Calculated properties

compound; space group; system; functional; remark; result; observed
intermetallic PtNi₅Al₆; Pmmm, no. 47; neutral Vac_Ni (site 3 of 3), 24-atom cell, from the pure elements; DFT (LDA); doubtful: it includes the strain energy of another functional's geometry; formation enthalpy 1.2 eV; -
Al₄Si (aluminum silicide); I4/m, no. 87; -; DFT-PBEsol; -; atomic volume 16 Å³ per atom; -
intermetallic Mg₃Ga₂Al; Ibam, no. 72; -; PET-OMat-S (machine-learned potential); without LO-TO splitting; maximum zone-center phonon frequency (no LO-TO splitting) 315 cm^-1; -
intermetallic WRuNi₂; I4/mmm, no. 139; (100) surface, 3.6 Å film; DFT-r2SCAN; -; calculated energy band gap 0.0 eV; -
HgCd₄S₃Te₂; Cm, no. 8; -; HISS; -; calculated energy band gap 1.3 eV; -
ordered ZrSb₀.₅P₀.₅; P6₃/mmc, no. 194; Sc_Zr, 1 in 16; PET-OMat-S (machine-learned potential); -; ΔE_sub -0.2 eV; -
K2NaIrH6; Fm-3m; (110) surface, 11.3 Å film; MVS; -; ionisation energy 4.5 eV; -
LaGa2Ge2; P-3m1; -; DFT (LDA); -; DOS near E_F (about ±0.4 eV) 0.328 states/eV per atom; -
Sr2CuSi; R3m; -; HISS; -; DOS near E_F (about ±0.4 eV) 0.496 states/eV per atom; -
NiMoO4; Cmcm; -; HISS; -; calculated energy band gap 5.2 eV; NiMoO4 (C2/m): optical gap = 2.81 eV (powder, UV-Vis diffuse reflectance)
W₃TaS₇Te; P1, no. 1; neutral Vac_S (site 4 of 7), 24-atom cell, from the pure elements; DFT (LDA); doubtful: it includes the strain energy of another functional's geometry; formation enthalpy 3.6 eV; -
FeCo2Ga; Fm-3m; Cr substituting for Fe, 1 in 8; DFT-PBEsol; -; "cell length a 5.638 Å; mean distance between the dopant and its 8 nearest neighbours 2.452 Å; change in average atomic volume 0.051 %"; -
WVS₄ (tungsten vanadium sulfide); P3̄m1, no. 164; -; rVV10; -; "cell length a 3.213 Å; unit cell dimension c 24.49 Å"; -
intermetallic VAl₅; P6₃22, no. 182; -; MACE-MPA-0 (machine-learned potential); without LO-TO splitting; maximum zone-center phonon frequency (no LO-TO splitting) 301 cm^-1; -
intermetallic NbPt₂; Immm, no. 71; Bi_Nb, 1 in 9; r²SCAN+SOC; -; DOS near E_F (about ±0.4 eV) 0.581 states/eV per atom; -
intermetallic SrGa₂Al; Pnma, no. 62; (001) surface, 11.4 Å film; DFT-PBEsol; -; work function φ 3.6 eV; -
Hf₂Ti₂BiSb (hafnium titanium bismuth antimonide); I4mm, no. 107; -; DFT-r2SCAN; -; atomic volume 21 Å³ per atom; -
La2GeI2; R-3m; sheet, 2 layers; PBEsol+D3(BJ); -; energy of cleavage 0.5 J/m2; -
NaMg₂InSe₄ (sodium magnesium indium selenide); I4̄2m, no. 121; (100) surface, 12.5 Å film; DFT-r2SCAN; -; electron affinity (EA) 4.0 eV; -
CdCl2-type CdBr₂; -; 2D sheet, 3 layers; DFT (LDA); -; electron affinity (EA) 4.7 eV; -
intermetallic FeNi₅; P4/mmm, no. 123; (101) surface, 11.9 Å film; HSEsol; -; calculated energy band gap 0.0 eV; -
Sc₆As₃PS₂; P1̄, no. 2; Se_S, 1 in 6; DFT-HSE06; -; DOS near E_F (about ±0.4 eV) 0.248 states/eV per atom; -
Ba₂MgF₆ (barium magnesium fluoride); P3̄m1, no. 164; (101̄0) surface, 5.0 Å film; SevenNet-0 (machine-learned potential); -; surface energy γ 0.6 J/m2; -
ordered Ga₀.₁₂₅Al₀.₈₇₅Sb; P1, no. 1; neutral Vac_Al (site 2 of 7), 48-atom cell; optB88-vdW; -; "calculated width of the largest electronic gap close to E_F 0.867 eV; calculated HOMO-LUMO energy gap ΔE_HL 0.000 eV"; -
In3AsS3; Cm; (010) surface, 4.0 Å film; DFT-HSE06; doubtful; electron affinity (EA) 4.1 eV; -
VCo₂Si₃ (vanadium cobalt silicide); R3m, no. 160; (112̄0) surface, 7.5 Å film; r²SCAN-L; -; DOS near E_F (about ±0.2 eV) 0.655 states/eV per atom; -
Ba₂OsInO₆ (barium osmium indium oxide); Fm3̄m, no. 225; neutral Ba_In, 40-atom cell; DFT-PBEsol; not the ground state; calculated HOMO-LUMO energy gap ΔE_HL 0.000 eV; -
Cd₂BeSeTe₂; I4̄m2, no. 119; (100) surface, 6.4 Å film; DFT-HSE06; -; calculated energy band gap 2.0 eV; -
Ta2TiO6; P42/mnm; neutral Ta vacancy, 36-atom cell, from the pure elements; TM; doubtful: it includes the strain energy of another functional's geometry; formation enthalpy 0.9 eV; -
Ti₃MoCo₂Ge₃ (titanium molybdenum cobalt germanide); Amm2, no. 38; -; DFT-PBEsol; -; DOS near E_F (about ±0.4 eV) 0.614 states/eV per atom; -
Y2CI2; P-3m1; sheet, 3 layers; HSE06+D3; -; ionisation energy 5.6 eV; -
intermetallic SrZn₃; R3̄m, no. 166; (112̄0) surface, 6.5 Å film; MACE-MPA-0 (machine-learned potential); -; surface energy γ 0.7 J/m2; -